Computed values

r2SCAN+rVV10//rev-vdW-DF2 predicts that the Rh(CH₂CHCH₂)₂ + O → Rh(CH₂CHCH₂)(CH₂CHCH) + OH reaction with all species adsorbed on Rh(100) (remark: the same calculation in rev-vdW-DF2 missed its lab check) has an activation barrier from reactants adsorbed at infinite separation of 1.04 eV.